DFT results

Within HISS, interstitial H in amorphous Ga-Zn oxide (Ga:Zn = 2:1) (168-atom sample no. 2, Fermi level at the conduction band minimum, against ½H2) (remark: a learned potential made the glass; not checked against measurements; includes a lasting rearrangement of the glass) is found to have a minimum E_form over sites (q = -1, hydroxyl next to 2 trapped electrons) of -0.82 eV. Within HISS, interstitial H in amorphous InGaZnO4 (168-atom sample no. 2, Fermi level at the conduction band minimum, against ½H2) (remark: a learned potential made the glass; not checked against measurements) is found to have a site-minimum formation energy, charge +1 of -0.54 eV, a formation energy at the energetically preferred site for net charge -1, taking only the hydride form for the -1 state of 0.34 eV and a minimum E_form over sites (q = -1, hydroxyl next to 2 trapped electrons) of 0.33 eV.